DFT results

## amorphous In-Zn oxide (In:Zn = 2:1), O atom (neighbours In at 2.09 Å (which has 4 O), In at 2.15 Å (6 O), In at 2.16 Å (3 O); 2.3 Å from the defect) at an O vacancy (charge 0; the missing O was bonded to 2 In and 2 Zn; nearest metals In at 1.7 Å, Zn at 2.2 Å, In at 2.4 Å, Zn at 2.6 Å and Zn at 3.3 Å)
HSE06 on r2SCAN geometries results
remark: such values missed their lab check; a learned potential made the glass
quadrupole coupling C_Q of ¹⁷O: 5.64 MHz
field-gradient asymmetry η: 0.13

## cubic aluminum phosphide, As_Al defect, neutral charge state, defect density 1×10²⁰ cm⁻³
PBEsol (partly with r2SCAN force constants) + T-matrix and Boltzmann transport results
remark: the same calculation in r2SCAN missed its lab check; from a small supercell, whose images affect the defect strongly
mean phonon-defect scattering rate (1 THz): 1.3 ns⁻¹
mean phonon-defect scattering rate (1.5 THz): 9.5 ns⁻¹
mean phonon-defect scattering rate (2 THz): 77 ns⁻¹
mean phonon-defect scattering rate (3 THz): 180 ns⁻¹
mean phonon-defect scattering rate (4 THz): 81 ns⁻¹
mean phonon-defect scattering rate (6 THz): 54 ns⁻¹

## reaction in which the F⁻ anion splits the Si–O bond of Si(OH)3–OSn(OH)3 (a cluster model of tin silicate) in water, 3 extra explicit H2O, [etchant] = 1 M, associative pathway
ωB97M-V/SMD//B3LYP-D4 results
remark: this method missed its lab check; includes the metal's uptake of water; the metal may hold too few waters; forms with a further bridge, which can be much lower, were left out
electronic energy of the reactant complex relative to the separated reactants: -141.2 kJ/mol
electronic energy of the first transition state relative to the separated reactants (Si-F forms): -102.6 kJ/mol
electronic energy of the first intermediate relative to the separated reactants (adduct): -107.0 kJ/mol
electronic energy of the second transition state relative to the separated reactants (2 H transfers): -76.0 kJ/mol
electronic energy of the second intermediate relative to the separated reactants (adduct): -127.3 kJ/mol
electronic energy of the third transition state relative to the separated reactants (Si-O breaks): -113.1 kJ/mol

## InGaZnO4 (amorphous, low density, 4.75 g/cm³), Ga atom (bonded to 4 O at 1.83 to 1.89 Å), defect-free quenched configuration #2
r²SCAN results
remark: such values missed their lab check; a learned potential made the glass; the sign means little, as η is near 1
quadrupole coupling C_Q of ⁷¹Ga: 15.6 MHz
field-gradient asymmetry η: 0.90

## gaseous SiFCl3, name: trichlorofluorosilane
PBE0-D3(BJ)//ωB97X-D3(BJ) results
vertical ionization energy: 11.71 eV
adiabatic ionization energy: 11.45 eV

## H3PO4-assisted hydrolysis of the Si–N bond of Si(OH)2-NH in the Si(OH)2NH(SiH2NH)2 ring (a silicon nitride cluster model) in aqueous solution, 3 extra explicit H2O, [etchant] = 1 M, associative pathway
LC-ωPBE-D3(BJ)/SMD//B3LYP-D4 results
remark: this method missed its lab check; in ωB97M-V/SMD it lies below a neighboring minimum, so is no barrier from that side
Gibbs energy of the second transition state relative to the separated reactants (H transfer, 25 °C): 11.3 kJ/mol

## aqueous reaction SiF3(OSiF3) + H2O → SiF3(OH) + SiF3(OH), un-ionized molecules at 1 M in pure water, without explicit solvation
PBE0-D3(BJ)/SMD//B3LYP-D4 results
remark: checked against only a few measurements
Gibbs energy of reaction at 25 °C: -14.6 kJ/mol

## a shorted capacitor of polar (Pca21) Hf0.5Zr0.5O2 (001) on W(110) and under Mo(110), 8 cation planes thick, ordered alloy, bcc W and bcc Mo strained to fit the film, abrupt single-domain model, polarization counted from cubic fluorite, polarized toward the top interface
PBEsol on r2SCAN+rVV10 geometries results
remark: the same calculation in HSE06 missed its lab check
electron barrier (interface that the polarization points away from): 1.30 eV
electron barrier (interface that the polarization points toward): 1.19 eV
hole barrier (interface that the polarization points away from): 2.74 eV
hole barrier (interface that the polarization points toward): 2.85 eV

## a vacancy of S in free-standing monolayer MoSSe (Janus 2H)
rev-vdW-DF2 results
remark: not checked against measurements
formation energy when neutral (from α-S): 3.05 eV

## gaseous Zn(OAc), name: (acetato)zinc
ωB97M-V//ωB97X-D3(BJ) results
remark: not checked against measurements
vertical ionization energy: 8.19 eV
adiabatic ionization energy: 7.94 eV
vertical electron affinity: 1.35 eV
adiabatic electron affinity (the anion is rearranged): 1.81 eV
anion vertical detachment energy (the anion is rearranged): 2.57 eV

## InAs (indium arsenide), Ti_In defect, net charge +1 e
GGA-PBEsol results
remark: the host's gap nearly or wholly closes in this functional
stretching force constant between Ti and As (the 4 nearest As): 6.1 eV/Å²

## a free-standing (111) film of 3 cation layers cut from monoclinic (P21/c) HfO2, bare
HSE06 on r2SCAN+rVV10 geometries results
remark: this method missed its lab check; the k-mesh can miss a band edge
ionisation energy (from the bulk band edge, mean of both faces): 8.07 eV

## alpha-quartz silica, C_Si-V_Si complex, charge -3, spin 1/2, about C1 symmetry, nucleus: Si with 4 O at 1.58 to 1.65 Å, 3.59 Å from the atom with the most spin
HSE results
remark: HSE06, which gave the structure, may spread the hole too far; the isotropic part lacks core polarization
isotropic ²⁹Si hyperfine coupling a: -21.0 MHz
axial ²⁹Si hyperfine coupling b (A∥ = a + 2b): -4.77 MHz

## Be-doped wurtzite ZnO with Be on 25% of cation sites, fully relaxed, single Zn36Be12O48 SQS
r²SCAN results
remark: not checked against measurements
lattice constant a: 3.097 Å
lattice constant c: 4.990 Å

## amorphous Ta2O5 capacitor with TiN(001) electrodes, O atom (bonded to 3 Ta at 1.97 to 2.75 Å and 1 Ti at 2.07 Å; 2.1 Å into the amorphous Ta2O5 from the electrode's outer plane) in a stack
PBEsol ΔSCF on r2SCAN geometries results
remark: atoms' shifts narrowly missed their lab check; one small model of the interface; the oxide's binding energies are probably too high
core-level O 1s binding energy (from the Fermi level, calibrated to one measured line): 530.76 eV

## aqueous-phase conversion of [Zn(C3H3O4)(H2O)5]⁺ to [Zn(C3H2O4)(H2O)4] with release of H2O and H⁺, ligand, in any protonation state: malonate
ωB97M-V/C-PCM//B3LYP-D4 with no outer waters and a literature proton hydration energy results
remark: the same calculation in ωB97M-V/SMD missed its lab check
pKa at 25 °C: 1.2

## the reaction CH2N* → CH2* + N* on Si/Ti-terminated C54-TiSi2(131) (axes a < b < c)
harmonic transition-state theory on RPBE//rev-vdW-DF2 results
log10 of the forward rate constant in s⁻¹ (200 °C): -1.6
log10 of the forward rate constant in s⁻¹ (300 °C): 1.0
log10 of the forward rate constant in s⁻¹ (400 °C): 2.8
log10 of the backward rate constant in s⁻¹ (300 °C, per site at unit coverages): -4.1

## single Li atom on freestanding monolayer 1H-MoSe2 with one Mo and its six coordinating Se atoms removed
RPBE on r2SCAN+rVV10 geometries results
remark: not checked against measurements; the top is a crossing of two electronic states; the empty opening is metastable; assumes that the spin changes freely; leaving the opening costs more
barrier to pass through the sheet from where it lands: 0.05 eV
barrier to pass through the sheet from its deepest site: 0.00 eV

## a Si vacancy near the interface of SiO2 on Si0.75Ge0.25(001) strained to Si, 4.8 Å into the Si0.75Ge0.25 from interface 2, at a site bonded to 1 Ge + 3 Si
HSE results
remark: one site in one model
net spin moment (charge state -2): 0.00 μB
shortest distance across the vacancy, Si-Ge (charge state -2): 3.16 Å

## O atom loss from gaseous TaOBr to form TaBr
r2SCAN-D4//ωB97X-D3(BJ) results
remark: not checked against measurements; a ground state's spin is unsure
bond dissociation energy at 0 K: 8.43 eV

## Sc-doped wurtzite GaN with Sc on 50% of cation sites, (0001) film, ε_xx = ε_yy = +1%, single SQS cell (Ga24Sc24N48)
r2SCAN+rVV10 results
volume per cation site: 25.30 Å³
c/a ratio: 1.465
mean internal parameter u: 0.4086
mean in-plane stress (positive if tensile): 1.7 GPa

## clean monoclinic WO3(001), ordered monolayer of the phosphonic acid C12H27O3P (R-PO(OH)2 → RPO3H* + H*, R = dodecyl, H* on a surface anion), 1.84 × 10¹⁴ molecules/cm², 1 per cell
rev-vdW-DF2 results
remark: this kind of calculation missed its lab check; protons moved, so the layer isn't quite the equation's product
monolayer thickness (from the uncoated surface's top atom to the molecules', not counting H): 6.4 Å

## single gas-phase pair of neutral C and Ta atoms, state: lowest found, ratio: interaction energy / unscreened nuclear repulsion energy
scalar-relativistic r2SCAN results
remark: not checked against measurements
screening function (0.2 Å apart): 0.222
screening function (0.25 Å apart): 0.169
screening function (0.3 Å apart): 0.132
screening function (0.35 Å apart): 0.104
screening function (0.4 Å apart): 0.0819
screening function (0.45 Å apart): 0.0653

## Al3O3N (amorphous), one H2 molecule, in the ring of 5 Al, 2 N and 3 O forming one cell's limiting constriction, whose centre lies 1.67 Å from the nearest atom of the undistorted network, shortest contact 1.71 Å for H···O
rev-vdW-DF2 on r2SCAN+rVV10 geometries results
remark: not checked against measurements; a learned potential made the glass; bonds of the glass change; for the intact gas, which may also react with the glass
barrier to permeation (highest point of the easiest path through the glass, relative to the free gas): 2.20 eV
barrier to diffusion (highest point of the easiest path through the glass, relative to the lowest site): 1.76 eV

## reaction [Hf(OH)4(H2O)2] + NH2OH ⇌ [Hf(NH2O)(OH)3(H2O)2] + H2O in aqueous solution, ligand, in any protonation state: hydroxylamine
PBE0-D3(BJ)/SMD//B3LYP-D4 with 12 explicit outer waters results
remark: not checked against measurements, and ωB97M-V/SMD's mean absolute error on binding constants is 1.8 log units
log10 of the equilibrium constant at 25 °C: 6.0

## BN (boron nitride) (F-43m, No. 216), O_N defect, net charge +1 e
r²SCAN results
displacement of O from the lattice site: 0.00 Å

## AlAuY (Pnma, No. 62), structure optimized with r2SCAN, axes chosen so that c > a > b
r2SCAN with spin–orbit coupling + Boltzmann transport with a constant relaxation time results
remark: the same calculation in r2SCAN missed its lab check on Hall coefficients for a constant mean free path; a component's sign depends on the scattering that is assumed; so anisotropic that a polycrystal's value can lie far from the mean
ordinary weak-field Hall coefficient at 295 K (negative if electron-like) (field along a): 6.48 ×10⁻¹⁰ m³/C
ordinary weak-field Hall coefficient at 295 K (negative if electron-like) (field along b): 2.64 ×10⁻¹⁰ m³/C
ordinary weak-field Hall coefficient at 295 K (negative if electron-like) (field along c): 2.98 ×10⁻¹⁰ m³/C
ordinary weak-field Hall coefficient at 295 K (negative if electron-like) (averaged over directions): 4.03 ×10⁻¹⁰ m³/C

## single Mo adatom on Cu(100) with 0.25 ML Au substituted into the top layer
RPBE results
remark: the same calculation in r2SCAN+rVV10 missed its lab check on metal adatoms; the adatom is metastable, as it's lower once it enters or rearranges the surface; the added element's arrangement is assumed
adsorption energy from the free atom (negative if bound): -2.127 eV

## H2O adsorbed on bare tetragonal SrTiO3(001), SrO-ended, coverage 0.83 per nm², intact
r2SCAN+rVV10 results
remark: the real surface's reconstruction is left out; at best metastable, as a reacted form is lower in r2SCAN+rVV10
net Bader charge on the adsorbate: -0.12 e
vacuum level shift on adsorption: 0.57 eV

## the reaction HiPr-amd* → iPr-amd* + H* on Al-terminated θ-CuAl2(001), HiPr-amd: N,N'-diisopropylacetamidine, iPr-amd: N,N'-diisopropylacetamidinate
optB88-vdW//rev-vdW-DF2 results
remark: not checked against measurements
reaction energy (each species adsorbed separately): -0.24 eV

## stepped Si(001)-2x1:H surface, SB steps, no rebonding at the edge, reaction Ge2H6(g) + H* → GeH3* + GeH4(g) (exchange with a surface group; the molecule's Ge atom gives one of its own H atoms to the leaving group, and takes the surface's) at a surface Si atom at a step's edge, cell cross-section 4.73 nm² parallel to the surface
ωB97M-V//r2SCAN+rVV10 results
remark: not checked against measurements
activation barrier (from the adsorbed state): 1.68 eV
transition-state energy (relative to the separated reactants): 1.24 eV
reverse barrier (from the adsorbed products): 1.55 eV
overall barrier (largest rise from any state to a later one, desorption included): 1.68 eV

## initially bare CoSi2(111), ending in a Si-Co-Si trilayer, after adsorbing 3.6 F per nm², reaction 1/2 F2(g) → F(surface), simulation cell with a 1.10 nm² cross-section parallel to the surface
RPBE//r2SCAN+rVV10 results
remark: not checked against measurements
mean reaction energy (from zero up to this coverage): -3.52 eV
mean reaction energy (from 0.9 per nm² up to this coverage): -3.54 eV